First-principles data

ωB97M-V/C-PCM//B3LYP-D4 gives the aqueous-phase F⁻ attack that cleaves the Si–N bond of the SiN_x model cluster Si(NHSiH3)2F-NHSiH3 (3 further explicit waters, etchant at 1 mol/L, associative path) (remark: this method missed its lab check; ωB97M-V's Si-N barriers are far below those from measured etch rates) a Gibbs free energy barrier at 25 °C (largest rise from the reactants or any preceding minimum) of 77.1 kJ/mol and a log10 of the per-bond transition state theory rate in s⁻¹ at 25 °C in 1 M etchant of -0.7.

ωB97M-V/SMD//B3LYP-D4 gives the Si(SiH3)3–Br + NH3 reaction in water (Si–Br cleavage, cluster model of Si following a halogen etch) (3 further explicit waters, etchant at 1 mol/L, associative path) (remark: this method missed its lab check) a Gibbs free energy barrier at 25 °C (largest rise from the reactants or any preceding minimum) of 40.5 kJ/mol, a log10 of the per-bond transition state theory rate in s⁻¹ at 25 °C in 1 M etchant of 5.7 and a log10 of the bimolecular Eyring rate constant per bond (L mol⁻¹ s⁻¹, 25 °C, dilute limit) of 5.7.

ωB97M-V/SMD//B3LYP-D4 gives the aqueous cleavage of the B-O bond of [B(OH)2F-OSiH3]⁻ (a cluster model of borosilicate glass) by water (helped by H3PO4) (3 further explicit waters, etchant at 1 mol/L, dissociative path) (remark: this method missed its lab check) a Gibbs free energy barrier at 25 °C (largest rise from the reactants or any preceding minimum) of 25.9 kJ/mol and a log10 of the per-bond transition state theory rate in s⁻¹ at 25 °C in 1 M etchant of 8.3.

PBE0-D3(BJ)/SMD//B3LYP-D4 predicts that Si–C bond cleavage in Si(NH2)3-CH2SiH3 (a cluster model of SiCN) by HF in aqueous solution (3 further explicit waters, etchant at 1 mol/L, associative path) (remark: this method missed its lab check; probably overstates the barrier, as another protonated group would leave first) has a ΔG‡(25 °C, largest rise from reactants or any earlier minimum, incl. off-path) of 126.8 kJ/mol and a log10 of the per-bond transition state theory rate in s⁻¹ at 25 °C in 1 M etchant of -9.4.

LC-ωPBE-D3(BJ)/SMD//B3LYP-D4 gives the aqueous-phase hydrolysis of the Ga-N linkage by water in the Ga(OH)2(H2O)-NHGa(OH)2(H2O) cluster representing GaN (3 further explicit waters, in pure water, hydrolysis) (remark: this method missed its lab check; the metal has fewer neighbors than in many solids, so may react far more easily than its film; the metal may hold too few waters; ωB97M-V's barriers on metals are below measured ones; forms with a further bridge, which can be much lower, were left out) a Gibbs free energy barrier at 25 °C (largest rise from the reactants or any preceding minimum) of 68.6 kJ/mol and a log10(k_Eyring/s⁻¹) per bond at 25 °C in pure water of 0.8.

PBE0-D3(BJ)/SMD//B3LYP-D4 predicts that Si–C bond cleavage by HF in the low-k organosilicate cluster model Si(OH)F2-CH3 in aqueous solution (3 further explicit waters, etchant at 1 mol/L, an alternative to the lowest path found, associative path) (remark: this method missed its lab check) has a Gibbs free energy barrier at 25 °C (largest rise from the reactants or any preceding minimum) of 144.1 kJ/mol.

PBE0-D3(BJ)/SMD//B3LYP-D4 predicts that the cleavage of the Si–Si bond in the Si cluster model Si(OH)3-SiH3 by aqueous F⁻ (4 further explicit waters, etchant at 1 mol/L, associative path) (remark: this method missed its lab check) has a Gibbs free energy barrier at 25 °C (largest rise from the reactants or any preceding minimum) of 45.7 kJ/mol and a log10 of the per-bond transition state theory rate in s⁻¹ at 25 °C in 1 M etchant of 4.8.

DLPNO-CCSD(T)/CBS//B3LYP-D4 plus ωB97M-V/SMD solvation gives the aqueous cleavage of the Si-O bond of Si(OH)3-OSiH3 (a cluster model of SiO2) by HF (1 further explicit water, etchant at 1 mol/L, associative path) (remark: this method missed its lab check) a Gibbs free energy barrier at 25 °C (largest rise from the reactants or any preceding minimum) of 82.2 kJ/mol and a log10 of the per-bond transition state theory rate in s⁻¹ at 25 °C in 1 M etchant of -1.6.

ωB97M-V/SMD//B3LYP-D4 gives the H2NCH2CH2NH2-assisted aqueous reaction Si(OH)3-NH2 + H2O (Si–N cleavage, silicon nitride cluster model) (3 further explicit waters, etchant at 1 mol/L, associative path) (remark: this method missed its lab check; ωB97M-V's Si-N barriers are far below those from measured etch rates) a Gibbs free energy barrier at 25 °C (largest rise from the reactants or any preceding minimum) of 42.0 kJ/mol, a log10 of the per-bond transition state theory rate in s⁻¹ at 25 °C in 1 M etchant of 5.4 and a log10 of the bimolecular Eyring rate constant per bond (L mol⁻¹ s⁻¹, 25 °C, dilute limit) of 5.4.

DLPNO-CCSD(T)/CBS//B3LYP-D4 plus ωB97M-V/SMD solvation gives the aqueous cleavage of the Si-Si bond of SiH2(OH)-SiH2PH2 (a cluster model of phosphorus-doped silicon) by water (3 further explicit waters, in pure water, an alternative to the lowest path found, associative path) (remark: this method missed its lab check) a Gibbs free energy barrier at 25 °C (largest rise from the reactants or any preceding minimum) of 113.3 kJ/mol.

PBE0-D3(BJ)/SMD//B3LYP-D4 predicts that Ge–Te bond cleavage in GeH2(OH)-TeGeH3 (a cluster model of GeTe) by HCl in aqueous solution (3 further explicit waters, etchant at 1 mol/L, its parts already together, direct path with no adduct) (remark: this method missed its lab check) has a Gibbs free energy barrier at 25 °C (largest rise from the reactants or any preceding minimum) of 52.0 kJ/mol and a log10 of the per-bond transition state theory rate in s⁻¹ at 25 °C with 1 M preformed etchant complex of 3.7.

LC-ωPBE-D3(BJ)/SMD//B3LYP-D4 predicts that the aqueous cleavage of the Si-Si bond of SiH2(OH)-SiH2CH3 (a cluster model of carbon-doped silicon) by HF (3 further explicit waters, etchant at 1 mol/L, associative path) (remark: this method missed its lab check) has a Gibbs free energy barrier at 25 °C (largest rise from the reactants or any preceding minimum) of 116.4 kJ/mol and a log10 of the per-bond transition state theory rate in s⁻¹ at 25 °C in 1 M etchant of -7.6.

LC-ωPBE-D3(BJ)/SMD//B3LYP-D4 gives the aqueous cleavage of the Si-O bond of SiF-O at a corner of the cage Si4O6, whose other corners bear H (a cluster model of SiO2) by HF with H3O⁺ (3 further explicit waters, etchant at 1 mol/L, its parts already together, associative path) (remark: this method missed its lab check) a Gibbs free energy barrier at 25 °C (largest rise from the reactants or any preceding minimum) of 50.0 kJ/mol and a log10 of the per-bond transition state theory rate in s⁻¹ at 25 °C with 1 M preformed etchant complex of 4.0.

LC-ωPBE-D3(BJ)/SMD//B3LYP-D4 predicts that the aqueous cleavage of the Si-Si bond of SiF2-Si on an edge of a ten-atom cage cut from silicon and capped with H, as on a (100) face (a cluster model of silicon) by HF (3 further explicit waters, etchant at 1 mol/L, associative path) (remark: this method missed its lab check; B3LYP-D4 and ωB97M-V disagree, so the saddle may be misplaced) has a Gibbs free energy barrier at 25 °C (largest rise from the reactants or any preceding minimum) of 85.6 kJ/mol and a log10 of the per-bond transition state theory rate in s⁻¹ at 25 °C in 1 M etchant of -2.2.

ωB97M-V/C-PCM//B3LYP-D4 gives aqueous-phase Si–Cl bond breaking induced by the HF2⁻ ion in Si(SiH3)3–Cl (model cluster for halogen-etched silicon) (3 further explicit waters, etchant at 1 mol/L, direct path with no adduct) (remark: this method missed its lab check; rough, as its top isn't a saddle) a ΔG‡(25 °C, largest rise from reactants or any earlier minimum, incl. off-path) of 78.5 kJ/mol and a log10 of the per-bond transition state theory rate in s⁻¹ at 25 °C in 1 M etchant of -1.0.

ωB97M-V/SMD//B3LYP-D4 gives the aqueous cleavage of the Si-O bond of Si(OH)3-OAl(OH)3⁻ (a cluster model of a silicate of Al) by F⁻ (3 further explicit waters, etchant at 1 mol/L, associative path) (remark: this method missed its lab check; continuum solvation is poor at so high a charge; the metal has fewer neighbors than in many solids, so may react far more easily than its film; the metal may hold too few waters; forms with a further bridge, which can be much lower, were left out) a Gibbs free energy barrier at 25 °C (largest rise from the reactants or any preceding minimum) of 99.9 kJ/mol and a log10 of the per-bond transition state theory rate in s⁻¹ at 25 °C in 1 M etchant of -4.7.

DLPNO-CCSD(T)/CBS//B3LYP-D4 plus ωB97M-V/SMD solvation gives the rupture of the Si–N linkage upon HF2⁻ attack on Si(NHSiH3)2(OH)–NHSiH3 (a molecular model of silicon nitride) in aqueous media (3 further explicit waters, etchant at 1 mol/L, associative path) (remark: this method missed its lab check; ωB97M-V's Si-N barriers are far below those from measured etch rates) a Gibbs free energy barrier at 25 °C (largest rise from the reactants or any preceding minimum) of 60.8 kJ/mol and a log10 of the per-bond transition state theory rate in s⁻¹ at 25 °C in 1 M etchant of 2.1.

PBE0-D3(BJ)/SMD//B3LYP-D4 gives the aqueous cleavage of the Si-O bond of Si(OH)3-OHf(OH)3 (a cluster model of a silicate of Hf) by HF (3 further explicit waters, etchant at 1 mol/L, an alternative to the lowest path found, associative path) (remark: this method missed its lab check; the metal has fewer neighbors than in many solids, so may react far more easily than its film; the metal may hold too few waters; forms with a further bridge, which can be much lower, were left out) a Gibbs free energy barrier at 25 °C (largest rise from the reactants or any preceding minimum) of 70.5 kJ/mol.

r2SCAN-D4/SMD//B3LYP-D4 predicts that the H3PO4-aided reaction of Si(NH2)F2-NHSiH3 (SiN cluster model) with liquid water to break the Si-N bond (3 further explicit waters, etchant at 1 mol/L, associative path) (remark: this method missed its lab check; probably overstates the barrier, as another protonated group would leave first; ωB97M-V's Si-N barriers are far below those from measured etch rates) has a Gibbs free energy barrier at 25 °C (largest rise from the reactants or any preceding minimum) of 58.8 kJ/mol and a log10 of the per-bond transition state theory rate in s⁻¹ at 25 °C in 1 M etchant of 2.5.

ωB97M-V/SMD//B3LYP-D4 predicts that the aqueous cleavage of the Ge-H bond of GeH(SiH3)F-H (a cluster model of SiGe) by HF2⁻ (3 further explicit waters, etchant at 1 mol/L, an alternative to the lowest path found, direct path with no adduct) (remark: this method missed its lab check; ωB97M-V's barriers for Ge and SiGe are far above those from measured etch rates) has a Gibbs free energy barrier at 25 °C (largest rise from the reactants or any preceding minimum) of 119.1 kJ/mol.

LC-ωPBE-D3(BJ)/SMD//B3LYP-D4 predicts that Si-C cleavage by F⁻(aq) in Si(OH)3-CH2CH2SiH3 (cluster model for SiC or SiCO) (3 further explicit waters, etchant at 1 mol/L, associative path) (remark: this method missed its lab check) has a Gibbs free energy barrier at 25 °C (largest rise from the reactants or any preceding minimum) of 181.0 kJ/mol and a log10 of the per-bond transition state theory rate in s⁻¹ at 25 °C in 1 M etchant of -18.9.

LC-ωPBE-D3(BJ)/SMD//B3LYP-D4 predicts that the cleavage of the Ge–Ge bond in GeH(GeH3)F-GeH3 (Ge cluster model) by F⁻ in aqueous solution (3 further explicit waters, etchant at 1 mol/L, associative path) (remark: this method missed its lab check; ωB97M-V's barriers for Ge and SiGe are far above those from measured etch rates) has a Gibbs free energy barrier at 25 °C (largest rise from the reactants or any preceding minimum) of 144.9 kJ/mol and a log10 of the per-bond transition state theory rate in s⁻¹ at 25 °C in 1 M etchant of -12.6.

PBE0-D3(BJ)/SMD//B3LYP-D4 gives the aqueous-phase hydrolysis of the Ge-O linkage by water in the GeCl(OH)2-OGeH3 cluster representing GeO2 (3 further explicit waters, in pure water, associative path) (remark: this method missed its lab check) a Gibbs free energy barrier at 25 °C (largest rise from the reactants or any preceding minimum) of 30.5 kJ/mol and a log10(k_Eyring/s⁻¹) per bond at 25 °C in pure water of 7.4.

PBE0-D3(BJ)/SMD//B3LYP-D4 gives aqueous-phase Si–H bond scission by H2O with HF assistance in the Si model cluster SiH(SiH3)2-H (3 further explicit waters, etchant at 1 mol/L, associative path) (remark: this method missed its lab check) a Gibbs free energy barrier at 25 °C (largest rise from the reactants or any preceding minimum) of 128.6 kJ/mol and a log10 of the per-bond transition state theory rate in s⁻¹ at 25 °C in 1 M etchant of -9.7.